Within r²SCAN, Nb6InBi [Pm-3] is found to have a theoretical density of 9.64 g/cm^3, an energy relative to competing phases of 22 meV atom⁻¹, a cohesive energy of 5.45 eV per atom and a N(EF) of 1.42 per eV per atom.
In2AlN3 (indium aluminum nitride) [Cmc21] was studied in r²SCAN, where its theoretical density equals 6.08 g/cm^3, its energy relative to competing phases equals 12 meV atom⁻¹ and its cohesive energy equals 4.39 eV per atom.
the W-Mn-Ni compound WMn3Ni12 [P4/mmm] was studied in r²SCAN, where its theoretical density equals 9.65 g/cm^3, its energy relative to competing phases equals 14 meV atom⁻¹, its cohesive energy equals 4.75 eV per atom and its N(EF) equals 0.56 per eV per atom.
TaTe4 (tantalum telluride) [P4/mcc] was studied in GGA-PBEsol, where its theoretical density equals 8.02 g/cm^3, its energy relative to competing phases equals 12 meV atom⁻¹ and its N(EF) equals 0.32 per eV per atom.
Within r2SCAN+U+rVV10, Mn3In2Cl8 (manganese indium chloride) [R-3m] is found to have a theoretical density of 3.18 g/cm^3 and an energy relative to competing phases of 41 meV atom⁻¹.
the Ba-Zn-Ga compound Ba6Zn2Ga [I4/mmm] was studied in r2SCAN+rVV10, where its theoretical density equals 4.44 g/cm^3, its energy relative to competing phases equals 5 meV atom⁻¹, its cohesive energy equals 2.40 eV per atom and its N(EF) equals 0.81 per eV per atom.
Within r²SCAN, Zr4Ta2C5 (zirconium tantalum carbide) [C2/m] is found to have a theoretical density of 8.83 g/cm^3, an energy relative to competing phases of -1 meV atom⁻¹, a cohesive energy of 7.88 eV per atom and a N(EF) of 0.25 per eV per atom.
Within r²SCAN, AgCuHgGeTe4 [I-4] is found to have a theoretical density of 6.52 g/cm^3 and an energy relative to competing phases of -1 meV atom⁻¹.
Within r2SCAN+rVV10, Ni11Ge2Se4 [P-4m2] is found to have a theoretical density of 7.82 g/cm^3, an energy relative to competing phases of 46 meV atom⁻¹, a cohesive energy of 4.56 eV per atom and a N(EF) of 0.51 per eV per atom.
Within r²SCAN, β-Mn-type W3Al2C is found to have a theoretical density of 12.74 g/cm^3, an energy relative to competing phases of 112 meV atom⁻¹, a cohesive energy of 6.49 eV per atom and a N(EF) of 0.46 per eV per atom.
Within r²SCAN, Ac2InTe (actinium indium telluride) [P4/mmm] (no spin) is found to have a theoretical density of 7.40 g/cm^3, a cohesive energy of 4.06 eV per atom and a N(EF) of 0.796 per eV per atom.
Within PBE0, Ba15MgO4F24 [Cm] is found to have a theoretical density of 4.66 g/cm^3 and an energy relative to competing phases of 74 meV atom⁻¹.
the Li-Ba-In compound Li3BaIn9 [C2/m] was studied in r²SCAN, where its theoretical density equals 6.24 g/cm^3, its energy relative to competing phases equals 53 meV atom⁻¹, its cohesive energy equals 2.51 eV per atom and its N(EF) equals 0.31 per eV per atom.
Within r²SCAN, Mo6AlGe [P-4m2] is found to have a theoretical density of 9.30 g/cm^3, an energy relative to competing phases of 5 meV atom⁻¹, a cohesive energy of 5.37 eV per atom and a N(EF) of 0.50 per eV per atom.
Within r2SCAN+U, monoclinic ZnWO4 is found to have a theoretical density of 7.91 g/cm^3 and an energy relative to competing phases of -52 meV atom⁻¹. In experiments on it, the density is 7.872 g/cm³ (wolframite, 298 K, X-ray diffraction).
Within r²SCAN, GaAlN2 [Pna21] is found to have a theoretical density of 4.75 g/cm^3, an energy relative to competing phases of 2 meV atom⁻¹ and a cohesive energy of 5.13 eV per atom.
Within r²SCAN, Ti3Tc2Ga [P4/mmm] is found to have a theoretical density of 7.51 g/cm^3, an energy relative to competing phases of -16 meV atom⁻¹, a cohesive energy of 5.52 eV per atom and a N(EF) of 0.60 per eV per atom.
Within r2SCAN+rVV10, KGdTe2 [R-3m] is found to have a theoretical density of 5.28 g/cm^3, an energy relative to competing phases of -157 meV atom⁻¹ and a cohesive energy of 4.19 eV per atom.
the Li-Cd-Sn compound Li2CdSn [Fm-3m] was studied in r2SCAN+rVV10, where its theoretical density equals 5.56 g/cm^3, its energy relative to competing phases equals 37 meV atom⁻¹, its cohesive energy equals 2.34 eV per atom and its N(EF) equals 0.29 per eV per atom.
Within r2SCAN+rVV10, SrMg8Zn3Te12 (strontium magnesium zinc telluride) [P1] is found to have a theoretical density of 4.19 g/cm^3, an energy relative to competing phases of 63 meV atom⁻¹ and a cohesive energy of 3.07 eV per atom.
Within r²SCAN, the Th-Au-In compound Th2Au2In [P4/mbm] is found to have a theoretical density of 12.58 g/cm^3, an energy relative to competing phases of -18 meV atom⁻¹, a cohesive energy of 4.95 eV per atom and a N(EF) of 0.70 per eV per atom.
the Ca-Bi compound Ca2Bi [I4/mmm] was studied in r2SCAN+rVV10, where its theoretical density equals 4.91 g/cm^3, its energy relative to competing phases equals -6 meV atom⁻¹ and its cohesive energy equals 3.26 eV per atom.
ZrH2As2O6 [P-3m1] was studied in r2SCAN+D4, where its theoretical density equals 3.80 g/cm^3 and its energy relative to competing phases equals 222 meV atom⁻¹.
Within r²SCAN, Ruddlesden-Popper Ba2SnO4 [I4/mmm] is found to have a theoretical density of 6.60 g/cm^3, an energy relative to competing phases of -30 meV atom⁻¹ and a cohesive energy of 5.28 eV per atom. Experiment gives Ba2SnO4 (I4/mmm) a density of 6.4 g/cm³ (nanostructure, experimental, nanocrystalline powder, hydrostatic in toluene).